First-principles data

| Crystal | System | Theory | Remark | O K-edge XAS centroid shift versus the same atom in the defect-free cell, averaged over 3 sites with 3 Zn neighbours [eV] | O K-edge XAS centroid shift versus the same atom in the defect-free cell, averaged over 7 sites with 4 Zn neighbours [eV] |
|---|---|---|---|---|---|
| non-crystalline Ga-Zn oxide of metal composition Ga:Zn = 1:5 | O atom (of those within 4 Å) whose 1s level changes most at an O vacancy (charge +2) | r2SCAN with half a core hole | such values missed their lab check; a learned potential made the glass; some sites include a lasting rearrangement of the glass | 0.00 | -0.04 |